{"compound": "trigonal Rb2ReF6", "space_group": "P-3m1", "method": "DFT-r2SCAN", "calculated least direct gap [eV]": 2.70, "calculated band gap with spin-orbit coupling [eV]": 2.32}
{"compound": "C12H12Cl2N2O3", "space_group": "P-1", "method": "r2SCAN+rVV10", "calculated least direct gap [eV]": 2.39}
{"compound": "orthorhombic barium sulfate", "space_group": "Pnma", "method": "DFT-HSE06", "calculated least direct gap [eV]": 8.17, "calculated band gap with spin-orbit coupling [eV]": 8.12}
{"compound": "orthorhombic RbZnAlAs2", "space_group": "Cmme", "method": "r2SCAN+rVV10", "calculated least direct gap [eV]": 1.33}
{"compound": "triclinic CuGaCOCl4", "space_group": "P-1", "method": "DFT-HSE06", "calculated least direct gap [eV]": 5.13, "calculated band gap with spin-orbit coupling [eV]": 5.10}
{"compound": "RbHg(OCN)3", "space_group": "Pnma", "method": "DFT-HSE06", "calculated least direct gap [eV]": 4.92, "calculated band gap with spin-orbit coupling [eV]": 4.77, "calculated least direct gap with spin-orbit coupling [eV]": 4.91}
{"compound": "orthorhombic EuInBr3", "space_group": "Cmcm", "method": "DFT-HSE06", "calculated least direct gap [eV]": 2.53}
{"compound": "monoclinic C14H10F2N2O2", "space_group": "P2_1/c", "method": "DFT-HSE06", "calculated least direct gap [eV]": 3.78, "calculated band gap with spin-orbit coupling [eV]": 3.78}
{"compound": "monoclinic Pb2GeS4", "space_group": "P2_1/c", "experiment": "band gap 2.29 eV (α, monoclinic)", "method": "DFT-HSE06", "calculated least direct gap [eV]": 2.81, "calculated band gap with spin-orbit coupling [eV]": 2.36, "calculated least direct gap with spin-orbit coupling [eV]": 2.50}
{"compound": "orthorhombic Ba2InAlTe5", "space_group": "Cmc2_1", "method": "DFT-HSE06", "calculated least direct gap [eV]": 1.36, "calculated band gap with spin-orbit coupling [eV]": 1.11, "calculated least direct gap with spin-orbit coupling [eV]": 1.11}
{"compound": "orthorhombic sodium gallate", "space_group": "Pbca", "method": "DFT-r2SCAN", "calculated least direct gap [eV]": 3.52}
{"compound": "monoclinic Sn2SiSe4", "space_group": "P2_1/m", "method": "DFT-HSE06", "calculated least direct gap [eV]": 1.62, "calculated band gap with spin-orbit coupling [eV]": 1.29, "calculated least direct gap with spin-orbit coupling [eV]": 1.59}